First-principles data

When the gas-phase reaction SiCl(CH3)3 + B(OH)(OSiH3)2 → Si(CH3)3(OB(OSiH3)2) + HCl (second reactant: a molecular model of boron's hydroxyl; surface modeled: silica) is calculated with transition-state theory with Eckart tunneling on ωB97M-V//ωB97X-D3(BJ) (remark: not checked against measurements), the base-10 logarithm of the limiting high-pressure rate constant k∞ in cm³ molecule⁻¹ s⁻¹ at 100 °C is -32.2, the base-10 logarithm of the limiting high-pressure rate constant k∞ in cm³ molecule⁻¹ s⁻¹ at 200 °C is -28.7, the base-10 logarithm of the limiting high-pressure rate constant k∞ in cm³ molecule⁻¹ s⁻¹ at 300 °C is -26.4 and the base-10 logarithm of the limiting high-pressure rate constant k∞ in cm³ molecule⁻¹ s⁻¹ at 400 °C is -24.7.